clean (10-10) surface of wurtzite ZnO, surface Zn atom (bonded to 3 O, and to O of the adsorbate; level with the adsorbate-free surface's top heavy atom) beside intact adsorbed MeOH, coverage 0.75 per nm² by HSE06 ΔSCF on r²SCAN+rVV10 geometries -> core-level Zn 2p3/2 binding-energy shift (relative to the substrate's own line) 0.20 eV